First-principles data

TaCs₂F₂Br₄ [C2/m, no. 12] was studied in SevenNet-0 (machine-learned potential), where its average volume per atom equals 35.9 Å³ per atom.

Within GGA-PBEsol, NiCo2Pt [P3m1] is found to have an average volume per atom of 11.9 Å³ per atom.